- Al(CH₃CH(CH₂)CH₃)2Cl surface species on the (Al,Ir)-terminated IrAl(110) facet: r2SCAN+rVV10//rev-vdW-DF2 (remark: the same calculation in rev-vdW-DF2 missed its lab check; an adsorbate has partly split) adsorption energy E_ads (negative = bound) -2.62 eV, formation energy referenced to solid Al and gas-phase CH₄, HCl and H₂ 2.00 eV